Simulation summary

crystal	case	theory	remark	calculated largest energy gap near the Fermi level [eV]	calculated E_gap (HOMO-LUMO) [eV]	lab value
rhombohedral InSe	Ta-on-Se substitution (TaSe) (site 2 of 2), substituted fraction x = 1/14	LC-ωPBE	doubtful	5.131	5.131	undoped InSe (rhombohedral, R3m): band gap = 1.32 eV (indirect)